{"compound": "SnF4 (001)", "system": "reaction Sn* + 4 F* + 2 SiH4(g) → Sn vacancy + SnH2F2(g) + 2 SiH3F(g) at a top Sn atom (originally bonded to 6 F), lateral cell area of 1.65 nm²", "method": "HSE06-D3(BJ)//r2SCAN+rVV10", "remark": "r2SCAN+rVV10 missed its lab check on which materials etch", "overall reaction energy per atom removed [eV]": 2.22}
{"compound": "fluorine-terminated m-ZrO2(-111) with a F surface density of 18.0 nm⁻²", "system": "reaction Zr* + 4 F* + CH3OH(g) → Zr vacancy + ZrF3(OCH3)(g) + HF(g) at a top Zr atom (originally bonded to 6 F; already out on the surface, 6.4 Å from its lattice site), on a reconstructed surface, cell area 1.33 nm²", "method": "rev-vdW-DF2//r2SCAN+rVV10", "remark": "r2SCAN+rVV10 missed its lab check on which materials etch; the surface has many rebuilt forms, and lower ones may exist; the surface is metastable, as it has a lower form", "overall reaction energy per atom removed [eV]": 2.35}